Simulation summary

Within r2SCAN meta-GGA, the (100) facet of theta-alumina (11.5-Å-thick slab) is found to have a surface energy of 0.8 J/m². Experimentally, Al2O3 (phase not stated) has a mean surface energy of 0.905 J/m² (face).
Within HSE06 hybrid DFT, the (110) facet of MnSn4Te5 (I4, tetragonal) (6.9-Å-thick slab) (remark: not the ground state) is found to have a total magnetic moment per atom of 0.5 μ_B/atom.